Simulation summary

Ga5AlAs5Sb (P3m1) / r²SCAN / energy of formation -0.41 eV/atom
rock-salt HfN (Fm-3m), neutral B interstitial, 54-atom cell, Hf-rich / PET-OMAD-S (machine-learned potential) / defect formation energy 3.90 eV
monoclinic cobalt monogermanide(110) (C2/m, #12), film 3.6 angstroms in thickness / RPBE (remark: doubtful: it includes the strain energy of another functional's geometry) / surface energy 1.34 J/m2
trigonal Pt<sub>2</sub>SSe<sub>2</sub>Te (P3m1, #156) / PBE+D3(BJ) / density of states within about 0.4 eV of the Fermi level 0.298 states/eV per atom
trigonal Zn<sub>3</sub>SeTe<sub>2</sub> (P3m1, #156), neutral Te vacancy defect (v<sub>Te</sub>) (site 3 of 4), 36-atom simulation cell, with respect to the elemental phases / PBEsol / defect formation energy 2.97 eV
hexagonal ordered CaCl<sub>1.5</sub>Br<sub>0.5</sub>(11-20) (P-6m2, #187), film 4.7 angstroms in thickness / PBE0@PBE / theoretical band gap 6.72 eV
Ir2Al9 (P21/c) / RPBE / density of states within about 0.4 eV of the Fermi level 0.225 states/eV per atom
IrCoCu2Al4 (Cmm2) / PBE / lattice constant a 5.068 Å / lattice constant b 8.035 Å / lattice constant c 5.155 Å